DFT results

CdCaSrAsP (Cmc2₁) | r²SCAN+rVV10 | electrons per atom (filled shells, P 3p): 4.9 | band centre from the valence band top (filled shells, P 3p): -1.92 eV
RhMnCa (P4/nmm) | r2SCAN | magnetic moment: 0.00 μB per atom
Pt₁₂VZr₃ (P4/mmm) | r2SCAN | mean Bader charge (Zr): 1.96 e | mean Bader charge (V): 1.41 e | mean Bader charge (Pt): -0.61 e
AgPdCa₆ (I4/mmm) | r2SCAN | electrons per atom (filled shells, Pd 4d): 9.7 | band centre from the Fermi level (filled shells, Pd 4d): -2.74 eV | electrons per atom (filled shells, Ag 4d): 9.9 | band centre from the Fermi level (filled shells, Ag 4d): -5.19 eV